Computed values

| Compound | Symmetry | Method | Vibrational free energy (50 K) [meV/atom] | Vibrational free energy (100 K) [meV/atom] | Vibrational free energy (200 K) [meV/atom] | Vibrational free energy (298 K) [meV/atom] | Vibrational free energy (600 K) [meV/atom] | Vibrational free energy (1000 K) [meV/atom] |
|---|---|---|---|---|---|---|---|---|
| Mg2TeSe | R3m, No. 160 | r2SCAN+rVV10 | 32 | 27 | 6 | -26 | -164 | -408 |
| SrC2O2N2 (strontium cyanate) | R3c, No. 161 | r2SCAN meta-GGA | 120 | 118 | 109 | 95 | 25 | -114 |
| Sr2Cu(PO4)2 | C2/m, No. 12 | r2SCAN meta-GGA | 82 | 80 | 70 | 54 | -30 | -194 |
| BaAgPdF6 | P1, No. 1 | r2SCAN meta-GGA | 39 | 35 | 17 | -12 | -139 | -367 |
| Mn5B3 | I4/mcm, No. 140 | r2SCAN meta-GGA | 68 | 68 | 61 | 48 | -30 | -189 |
| AgNiF3 | Pnma, No. 62 | r2SCAN+U | 41 | 38 | 22 | -4 | -124 | -341 |
| ZrRhP | Pnma, No. 62 | r2SCAN meta-GGA | 40 | 38 | 25 | 1 | -113 | -322 |
| NbO(AsO4) | P4/n, No. 85 | r2SCAN meta-GGA | 78 | 76 | 68 | 53 | -27 | -187 |